Simulation summary

With r2SCAN meta-GGA, we obtain for CeMg8Ni [Immm] a cell volume per atom of 22.8 Å³/atom.